Compound  Symmetry  Theory  Result
copper hafnium sulfide (CuHf$_3$S$_6$)  P31m, No. 157  PBEsol  calculated band gap 0.00 eV
copper manganese aluminum oxide (CuMn$_2$AlO$_6$)  C2/m, No. 12  r2SCAN+U  density 4.15 g/cm³; energy relative to the most stable decomposition products 86 meV/atom
magnesium zinc oxide (Mg$_5$Zn$_2$O$_7$)  C2/m, No. 12  HSE06  E$_{form}$ -2.41 eV/atom
strontium platinum oxide (Sr$_2$PtO$_3$)  Ama2, No. 40  r2SCAN+rVV10  mean atomic volume 15.9 Å^3/atom